transition-state theory on RPBE//r²SCAN+rVV10 predicts that the reaction SiH2Cl2(g) + H* → SiHCl2* + H2(g) (exchange with a surface group; the two bonds swap partners) at a surface Sn atom next to Ge on H-covered Ge(001)-2×1 (2.56 nm² cell) (remark: not checked against measurements; a lower path may exist) has a log10 of the rate in s⁻¹ per unoccupied site for gas-phase reactant at 1 Torr crossing the barrier at 300 °C of -18.9, a log10 of the rate in s⁻¹ per unoccupied site for gas-phase reactant at 1 Torr crossing the barrier at 400 °C of -15.8 and a log10 of the rate in s⁻¹ per unoccupied site for gas-phase reactant at 1 Torr crossing the barrier at 500 °C of -13.4.
r2SCAN meta-GGA gives substitutional Pt on the Si site (PtSi) in zinc blende SiC (net spin 0 μB at charge +2 and 1 μB at charge +1) (remark: the same atoms are lower as another defect; such energies were too low in their lab check) an Eem^vert (e⁻ capture, initial q = +2) of 1.03 eV, a vertical absorption energy for exciting an electron from the defect at charge +1 to the conduction band of 1.53 eV, a vertical luminescence energy for valence-band hole capture, initial defect charge +1 of 0.19 eV and a vertical optical ionization energy, hole to the valence band, initial charge state +2 of 0.70 eV.
LAK with a full core hole on r²SCAN geometries gives an O atom (neighbours Ga at 1.88 Å (which has 4 O), Ga at 1.90 Å (4 O), Ga at 1.94 Å (4 O)) in amorphous Ga-Zn oxide (Ga:Zn = 2:1) (defect-free, quenched sample 6, 1 eV broadening, energy scale calibrated to ZnO's measured peak) (remark: not checked against measurements; a learned potential made the glass) a σ_abs at the only O K-edge peak of 1.40 Mb.
LAK ΔSCF on r²SCAN geometries gives an O atom (bonded to 2 Hf at 2.10 to 2.29 Å and 3 Ti at 2.14 to 2.40 Å; 3.3 Å from the defect's centre; 1.5 Å outside the electrode's outer plane that the polarization points towards) at F on O's site (3.8 Å into the orthorhombic Hf0.5Zr0.5O2 from the electrode's outer plane that the polarization points towards) in a stack of TiN(111)/o-Hf0.5Zr0.5O2/TiN(111) heterostructure with extra O at an areal density of 5.6 nm⁻² (remark: atoms' shifts narrowly missed their lab check; one small model of the interface; the oxide has a head-to-head domain wall) an O 1s CLS vs. the same atom with the defect absent of 0.05 eV.